* Ti5Si3 (space group P63/mcm), migration of the Ta interstitial: r²SCAN local magnetic moment on Ta in the transition state 0.0 μ_B, relaxation volume at the saddle point 19.0 Å3, shortest Ta–Ti separation in the transition-state geometry 2.34 Å, shortest Ta–Si separation in the transition-state geometry 2.90 Å